Calculated properties

| Formula | Space group | System | Theory | Remark | Formation energy [eV/atom] | measured |
|---|---|---|---|---|---|---|
| ZrTa2Si9C12 | P31m | - | SevenNet-l3i5 (machine-learned potential) | - | -0.13 | - |
| KNa2SbS4 | I-42m | - | DFT-r2SCAN | - | -1.00 | - |
| Al5SbP2As2 | P1 | - | DFT-PBEsol | - | -0.40 | - |
| PtPdGe2 | Pmc21 | - | DFT-r2SCAN | doubtful: it includes the strain energy of another functional's geometry | -0.46 | - |
| ordered Na1.5Li0.5S3 | Cm | - | DFT-PBE | doubtful: it includes the strain energy of another functional's geometry | -0.65 | - |
| SnO2 | P-3m1 | - | r2SCAN+D3(BJ) | doubtful: it includes the strain energy of another functional's geometry | -1.71 | SnO2 (tetragonal, P42/mnm): formation enthalpy -580.7 kJ/mol (298 K) |
| ReMoS4 | Cm | - | PBE+D3(BJ) | - | -0.72 | - |
| TiZrCa2O6 | C2/m | - | DFT (LDA) | doubtful: it includes the strain energy of another functional's geometry | -3.57 | - |
| Au3Ca3PSb2 | P-6 | - | AM05 | doubtful: it includes the strain energy of another functional's geometry | -0.77 | - |
| PbCaBa2Ge4O12 | I4/mmm | - | DFT-PBE | doubtful: it includes the strain energy of another functional's geometry | -1.84 | - |
| V3Nb | Fm-3m | - | PET-OMAD-S (machine-learned potential) | - | 0.05 | - |
| SnS | Pnma | - | DFT-PBE | doubtful: it includes the strain energy of another functional's geometry | -0.44 | formation enthalpy -0.544 eV/atom |
| TaNbW2SSe7 | Pm | - | PET-OMat-S (machine-learned potential) | doubtful: it includes the strain energy of another functional's geometry | -0.69 | - |
| Ni2TiBaSb2 | R3m | - | DFT-PBE | doubtful: it includes the strain energy of another functional's geometry | -0.50 | - |
| ordered PdGe0.5Si0.5 | P21 | - | DFT-PBE | doubtful: it includes the strain energy of another functional's geometry | -0.35 | - |
| MoCrCN | P-6m2 | - | DFT-r2SCAN | - | -0.23 | - |
| GaCuOS | P3m1 | - | DFT-PBEsol | - | -0.74 | - |
| As2CrO6 | P-31m | - | DFT-PBEsol | doubtful | -1.34 | - |
| Al3AsSb2 | Imm2 | - | DFT-PBEsol | - | -0.21 | - |
| α-Sr2VO4 | I4/mmm | - | DFT-r2SCAN | doubtful: it includes the strain energy of another functional's geometry | -3.04 | - |
| CoSb2Te4 | R-3m | two-dimensional structure, layer number N = 1 | rev-vdW-DF2 | - | 0.03 | - |
| Li2SnF6 | P-31m | - | DFT-PBEsol | doubtful: it includes the strain energy of another functional's geometry | -2.78 | - |
| InGaAl10As12 | Amm2 | - | RPBE+D3 | doubtful: it includes the strain energy of another functional's geometry | -0.45 | - |
| ordered Sn0.25Si0.75O2 | C2/m | - | DFT (LDA) | doubtful: it includes the strain energy of another functional's geometry | -2.72 | - |